Calculated properties

When MnGeO₄ (I4₁md) is calculated with r2SCAN+U shifted to the HSE06 gap, the theoretical onset above band gap is 0.68 eV, the onset of direct absorption at 10 per μm is 3.52 eV, the direct absorption at 589 nm is 0.00 per μm and the efficiency of an ideal solar cell 0.5 μm thick by direct absorption is 2.6 %.
When PuLi₂SbS₄ (P2/m) is calculated with DFT (r2SCAN), the net magnetic moment is 0.0 μB per atom.
When InRbTe₂ (I4/mcm) is calculated with r2SCAN with spin–orbit coupling, the valence spin splitting is 0.00 meV, the valence spin splitting coefficient α is 0.00 eV Å, the conduction spin splitting is 0.00 meV and the conduction spin splitting coefficient α is 0.00 eV Å.
When RhFe₃ (P4/mmm) is calculated with DFT (r2SCAN), the mean Bader basin volume (Fe) is 11.4 Å³ and the mean Bader basin volume (Rh) is 16.2 Å³.
When ZnKRbH₄ (Cmcm) is calculated with DFT (r2SCAN), the electron mass (along c) is 0.46 m_e, the electron mass (along b) is 0.51 m_e and the electron mass (along a) is 1.5 m_e.
We ran DFT (r2SCAN) on PdAcNaO₃ (Immm) and found that its theoretical least direct gap is 0.91 eV and its theoretical band gap with spin-orbit coupling is 0.47 eV.
We ran r2SCAN+rVV10 on Sr5AlI5 (C2/m) and found that its mean Bader charge (Sr) is 1.40 e, its mean Bader charge (Al) is -2.62 e and its mean Bader charge (I) is -0.87 e.
When InTe (P6₃/mmc) is calculated with r2SCAN+rVV10, the mean Bader charge (In) is 0.67 e and the mean Bader charge (Te) is -0.67 e.